{"compound": "amorphous oxide with a metal composition of In:Ga:Zn = 3:2:1", "system": "O atom (bonded to 3 In and 1 Zn; 2.67 Å from the defect) at an O vacancy holding one H (charge +1; as H on metal; the missing O was bonded to 3 In and 1 Ga; nearest metals In at 1.9 Å, In at 2.2 Å, In at 2.6 Å, Ga at 2.7 Å and In at 3.8 Å)", "method": "DFT (r2SCAN)", "remark": "not checked against measurements; a learned potential made the glass; without the cell's charged background, about 0.2 eV higher per unit of positive charge; with the core hole its sign may differ", "O 1s BE shift (initial state only) vs. mean O BE of the defect-free film [eV]": -0.09, "initial-state O 1s core-level binding energy shift relative to the same atom in the defect-free structure [eV]": -0.04}
{"compound": "Al(N(CH3)2) adsorbed on Al-terminated Al3Ti(110)", "method": "rev-vdW-DF2", "net charge of the adsorbed species by Bader analysis [e]": -0.52, "adsorption-induced work function change at a coverage of one adsorbate per 1.4 nm² [eV]": -0.59, "highest-frequency harmonic mode of the adsorbate [1/cm]": 2987}
{"compound": "gas-phase reaction SnH3(NHMe) → SnH3 + NHMe", "method": "a collision-limit estimate on r2SCAN-D4//PBE0-D3(BJ)", "remark": "not checked against measurements", "log10 of the upper-bound first-order rate constant (s⁻¹) in the high-pressure limit at 200 °C": -9.5, "log10 of the upper-bound first-order rate constant (s⁻¹) in the high-pressure limit at 300 °C": -4.7, "log10 of the upper-bound first-order rate constant (s⁻¹) in the high-pressure limit at 400 °C": -1.4}
{"compound": "Ta in hcp Ru at the symmetric tilt grain boundary with boundary plane (11-23) and rotation axis [1-100]", "system": "solute coverage of one atom per 0.83 nm²", "method": "DFT (r2SCAN)", "remark": "not checked against measurements; the host has moments that may be an artifact", "ΔE_seg,FS from substitutional bulk Ru, solute in as-cleaved position, negative if bound [eV]": -0.27}
{"compound": "a shorted capacitor of polar (Pca21) Hf0.5Zr0.5O2 (001) between Mo(110) electrodes", "system": "8 cation planes thick, ordered alloy, at +2% biaxial strain, bcc Mo strained to fit the film, abrupt single-domain model, polarization counted from cubic fluorite", "method": "LDA on r2SCAN+rVV10 geometries", "remark": "not checked against measurements", "normal component of the electric field within the film (negative if directed against the polarisation) [MV/cm]": -0.5}
{"compound": "wurtzite-type Al0.75Sc0.25N containing O at 6.25% of anion sites and charge-balancing cation vacancies at 2.08% of cation sites", "system": "zero pressure, one Al35Sc12N45O3 SQS", "method": "DFT (LDA)", "remark": "the same calculation in r2SCAN+rVV10 missed its lab check", "ε_xx^∞ (x ⊥ c)": 5.00, "optical dielectric constant along the c-axis": 5.20}
{"compound": "CdS", "space_group": "No. 186", "system": "Ga_Cd at the (0001) I2 stacking fault, net charge +1 e", "method": "HSE06 on r2SCAN geometries", "remark": "not checked against measurements", "dopant segregation energy at the site closest to the fault plane, taken from the side of the polar fault with the lower dopant energy, negative values meaning segregation is favored [eV]": 0.040, "minimum segregation energy over sites near the planar fault, for the side of the polar fault on which the defect has the lower energy, negative if bound to the fault [eV]": 0.002}
{"compound": "pristine C54 TiSi2(001)", "system": "surface Si atom (bonded to 2 Si and 4 Ti, and to Zr of the adsorbate; 0.1 Å below the adsorbate-free surface's top heavy atom; one of 2 alike) beside intact adsorbed ZrCl4, adsorbed at an areal density of 0.64/nm²", "method": "r2SCAN on r2SCAN+rVV10 geometries", "remark": "the thin slab distorts; the surface is metastable, as it has a lower form; partly dissociated, with a bond stretched by over 18%", "Bader atomic charge q(Si) in the electronic ground state [e]": -0.61, "q_Bader(Si) with the core hole (hole charge included) [e]": -1.17}
{"compound": "bixbyite In2O3", "space_group": "No. 206", "system": "In-vacancy-assisted migration of In-site Zr, path: the lowest for long-range travel, charge -2", "method": "DFT-PBEsol", "remark": "a rival form or path lies close; not checked against measurements", "lowest principal component of the activation elastic dipole tensor, transition state minus the orientation average of the ground state (positive if the crystal expands) [eV]": -13.6, "middle eigenvalue of ΔP = P_saddle − ⟨P_ground state⟩, with ⟨ ⟩ the average over orientations (positive for lattice expansion) [eV]": -0.8, "ΔP_max, largest principal elastic dipole of the transition state after subtracting the orientation-averaged ground-state dipole (positive for dilatation of the crystal) [eV]": 2.7}
{"compound": "excess fluorine atom in a-Ti42Si8N50", "system": "not ZPE-corrected, lowest-energy site of one cell, surrounding Ti atoms at 2.08, 2.30, 2.31 and 2.52 Å", "method": "DFT (r2SCAN)", "remark": "not checked against measurements; a learned potential made the glass", "solution energy per atom at the most stable site relative to F2 gas [eV]": -4.86}
{"compound": "wz-CoO(0001) with 5.7 bridging OH nm⁻², as a model of the native oxide on cobalt", "system": "reaction MoCl5 → MoCl4* + Cl* at a full inhibitor layer of aniline (bound by aniline + OH* → C6H6N* + H2O; 3.6 per nm²), 1.40 nm² supercell, gas pressure 10 Pa", "method": "transition-state theory on r2SCAN+rVV10", "remark": "not checked against measurements; from a constrained structure, not a true saddle; its electronic state is in doubt; other bonds change too; the adsorbed precursor is ionized, so this holds only at about one per cell; the product can fall back, so it assumes a further step that takes 1 s; the rate leaves out the wait in a deeper state, so may be far too fast; the top may be a constrained point on the way into the layer; with estimated vibrations", "log10 of the net rate per site in s⁻¹ at 250 °C, ignoring competing reactions": 4.1, "log10 of the net rate per site in s⁻¹ at 400 °C, ignoring competing reactions": 4.1, "log10 of the net rate per site in s⁻¹ at 550 °C, ignoring competing reactions": 3.5}
{"compound": "GaAs", "system": "complex of N on the As site and an As-site vacancy, charge 0, spin 1/2, about C1 symmetry, nucleus: Ga with 1 N at 2.04 Å and 3 As at 2.49 to 2.50 Å, 3.41 Å from the atom with the most spin", "method": "r2SCAN on HSE06 geometries", "remark": "this charge is never the stable one", "Voronoi spin population of the atom [electrons]": 0.015}